Calculated properties

Within r2SCAN, the neutral Zn self-interstitial in Zn3S2Se (space group P63mc) (48-atom cell) is found to have a largest atomic shift in the host crystal of 0.312 Å.